Calculated properties

Formula	measured	Method	Remark	Result
Nb₃Te(100)/WO₃(001)	-	r2SCAN+rVV10	this method failed a lab check: work of separation	separation work 2.54 J/m²
Cu(001) on SnO2(100) (rutile structure)	Cu on SnO2: Schottky barrier for electrons = 0.47 eV (298 K, photoresponse)	r2SCAN+rVV10 with HSE06 band edges	-	n-SBH -0.615 eV